Simulation summary

Within r2SCAN meta-GGA, the Ti-Sn compound TiSn2 in Fddd, No. 70 is found to have a magnetic moment of 0.00 μB per atom.
RhBi2 in P-1 was studied in r²SCAN+rVV10, where its magnetic moment equals 0.00 μB per atom.
rubidium calcium arsenide (RbCaAs) in P4/nmm, No. 129 was studied in r2SCAN meta-GGA, where its magnetic moment equals 0.00 μB per atom.
Within rev-vdW-DF2, thallium bismuth oxide (TlBiO3) in R3c, No. 161 is found to have a magnetic moment of 0.00 μB per atom.
Within HSE06 hybrid DFT, thallium bismuth sulfide (TlBiS2) in R-3m, No. 166 is found to have a magnetic moment of 0.00 μB per atom.
Within r2SCAN meta-GGA, sodium palladium phosphide (Na2Pd3P3) in Immm, No. 71 is found to have a magnetic moment of 0.00 μB per atom.
Nb5Se2S2 in C2/m, No. 12 was studied in r²SCAN+rVV10, where its magnetic moment equals 0.00 μB per atom.
tetragonal tungsten bronze Ba3Ta5O15 was studied in HSE06 hybrid DFT, where its magnetic moment equals 0.00 μB per atom.
Within r²SCAN+rVV10, Nd2SiS in I41/amd (remark: 4f moments left out) is found to have a magnetic moment of 0.00 μB per atom.
Within HSE06 hybrid DFT, defect chalcopyrite ZnAl2Se4 is found to have a magnetic moment of 0.00 μB per atom.
CsSH in P2_1/m, No. 11 was studied in r²SCAN+rVV10, where its magnetic moment equals 0.00 μB per atom.
the Ni-Rh compound Ni2Rh13 in P-1, No. 2 was studied in r2SCAN meta-GGA, where its magnetic moment equals 0.80 μB per atom.
Within r2SCAN meta-GGA, iron tin silicide (Fe3SnSi) in R-3m, No. 166 is found to have a magnetic moment of 1.31 μB per atom.
Within r2SCAN meta-GGA, manganese oxide (Mn2O3) in Ibca, No. 73 is found to have a magnetic moment of 0.00 μB per atom.
Within DFT-LDA, MnP-type PdGe is found to have a magnetic moment of 0.00 μB per atom.
titanium ruthenium vanadium oxide (Ti7RuV16O32) in I-42m, No. 121 was studied in r²SCAN+U (remark: the magnetic order is undecided), where its magnetic moment equals 0.00 μB per atom.
Ca3Sn2O7 in Cmc21 was studied in r²SCAN0, where its magnetic moment equals 0.00 μB per atom.
the Y-Ni-Ga compound YNi2Ga in P6_3/mmc, No. 194 was studied in r²SCAN+rVV10, where its magnetic moment equals 0.00 μB per atom.
Th2SbP in R-3m was studied in r2SCAN meta-GGA, where its magnetic moment equals 0.00 μB per atom.
Within r²SCAN+D4, 1T'-TaTe2 is found to have a magnetic moment of 0.00 μB per atom.
Within r²SCAN+rVV10, C16 Zr2Ni is found to have a magnetic moment of 0.00 μB per atom.
Within r²SCAN+rVV10, sodium zirconium fluoride (Na5Zr2F13) in C2/m, No. 12 is found to have a magnetic moment of 0.00 μB per atom.
Cu3Ni4SnV16O48 in C2, No. 5 was studied in HSE06 hybrid DFT (remark: the magnetic order is undecided), where its magnetic moment equals 0.12 μB per atom.
actinium mercury sulfide (Ac2HgS4) in C2/m, No. 12 was studied in r2SCAN meta-GGA, where its magnetic moment equals 0.00 μB per atom.
bismuth palladium telluride (BiPdTe) in P2_13, No. 198 was studied in r²SCAN+rVV10, where its magnetic moment equals 0.00 μB per atom.
InNbTeO5(TeO3) in Pca2_1, No. 29 was studied in r²SCAN+rVV10, where its magnetic moment equals 0.00 μB per atom.
Within r²SCAN+U, alpha-V2O5 in Pmmn, No. 59 is found to have a magnetic moment of 0.00 μB per atom.
Within HSE06 hybrid DFT, Ag2InBS4 in I-4, No. 82 is found to have a magnetic moment of 0.00 μB per atom.
Mn16SnSi15O48 in P1, No. 1 was studied in r²SCAN+U, where its magnetic moment equals 0.00 μB per atom.
Na4Sn2Si3O12 in R-3c, No. 167 was studied in r2SCAN meta-GGA, where its magnetic moment equals 0.00 μB per atom.
LiMgPd2Al2 in Pmc21 was studied in r2SCAN meta-GGA, where its magnetic moment equals 0.00 μB per atom.
MgIn2GeN4 in I-42m, No. 121 was studied in optB86b-vdW, where its magnetic moment equals 0.00 μB per atom.